Compound; Case; Method; Remark; Result
clean RuAl(110); "C atom (in C4F3; bonded to F and 2 C, and to Ru of the surface) of reacted hexafluorobutadiene (split into 3 × F (on Al and Ru) and C4F3 (on Al and Ru)), adsorbed at a surface density of 1.00 × 10¹⁴ per cm²"; r²SCAN+rVV10; other products may be lower; "C-F bond distance 1.34 Å; shortest C–C bond 1.40 Å; maximum C–C bond length 1.43 Å; bond length between adsorbate C and surface Ru 2.16 Å; height h above the top non-H atom of the adsorbate-free slab 2.2 Å"
polar orthorhombic Hf0.5Zr0.5O2 (space group 29) with cation-site Gd at 6.25% and compensating O vacancies on 1.56% of the O sublattice; film constrained in plane to the (111) net of the polar phase, biaxially strained by -3%, own lowest-energy orientation, alloy modeled by one Hf15Zr15Gd2O63 SQS; r²SCAN+rVV10; -; "average Bader charge of Gd 2.19 e; average Bader charge of Hf 2.72 e; average Bader charge of Zr 2.68 e; average Bader charge of O -1.35 e"
low-density amorphous structure of InGaZnO4 at 4.75 grams per cubic centimetre; "Zn atom (neighbours O at 1.88, 1.96, 1.99 and 2.03 Å; nearest metal Zn at 2.73 Å), defect-free, melt-quenched sample 6"; r²SCAN ΔSCF; "not checked against measurements; a learned potential made the glass"; XPS chemical shift ΔEb of the Zn 2p level relative to its mean in the defect-free film -0.28 eV
Ga-doped m-Hf0.75Zr0.25O2 (P21/c), 6.25 cat% Ga, with 1.56% compensating O vacancies; fully relaxed, single Hf23Zr7Ga2O63 SQS; r²SCAN+rVV10; -; "average Bader charge of Ga 2.00 e; average Bader charge of Hf 2.72 e; average Bader charge of Zr 2.68 e; average Bader charge of O -1.35 e"